First-principles data

M'-type dysprosium orthotantalate, absolute temperature 300 K | DFT (r2SCAN) | frequency below which heat is carried (50%) 64 cm-1 | frequency below which heat is carried (90%) 276 cm-1
yttrium zirconate (Y2Zr2O7) [Fd-3m], hole carriers | HSE06+SOC | highest power factor over relaxation time (300 K) 41 ×10¹⁰ W/(m K² s) | highest power factor over relaxation time (600 K) 61 ×10¹⁰ W/(m K² s) | highest power factor over relaxation time (900 K) 62 ×10¹⁰ W/(m K² s)
rubidium dysprosium zinc telluride (RbDyZnTe3) [Cmcm] | r2SCAN+rVV10 | rms displacement at 298 K (Zn, a) 0.127 Å | rms displacement at 298 K (Zn, b) 0.146 Å | rms displacement at 298 K (Zn, c) 0.120 Å | rms displacement at 298 K (Te, a) 0.109 Å | rms displacement at 298 K (Te, b) 0.123 Å | rms displacement at 298 K (Te, c) 0.116 Å
CdSnSbP [Cc], absolute temperature 300 K | r2SCAN+rVV10 | lattice thermal conductivity 6.2 W/(m K) | isotopically pure lattice thermal conductivity 6.3 W/(m K) | lattice thermal conductivity in 100 nm grains 2.6 W/(m K) | lattice thermal diffusivity 4.7 mm²/s | isochoric heat capacity 1.32 MJ/(m³ K) | heat capacity weighted anharmonic linewidth percent of frequency 1.1
Mg2InSbN4 [Pmn2_1], absolute temperature 300 K | DFT (r2SCAN) | lattice thermal conductivity 49 W/(m K) | isotopically pure lattice thermal conductivity 50 W/(m K) | lattice thermal conductivity in 100 nm grains 15 W/(m K) | lattice thermal diffusivity 22 mm²/s | isochoric heat capacity 2.18 MJ/(m³ K) | heat capacity weighted anharmonic linewidth percent of frequency 0.42
Sb2Se [P-3m1] | r2SCAN+rVV10 | mean phonon frequency (Sb) 101 cm-1 | mean phonon frequency (Se) 106 cm-1
thallium platinum sulfide (TlPt2S3) [P-3m1] | DFT (r2SCAN) (remark: without LO-TO splitting) | top optical phonon 352 cm⁻¹
yttrium copper oxide (Y2Cu2O5) [Pna2_1] | DFT (r2SCAN) | rms displacement along one axis at 0 K (Y) 0.036 Å | rms displacement along one axis at 0 K (Cu) 0.041 Å | rms displacement along one axis at 0 K (O) 0.055 Å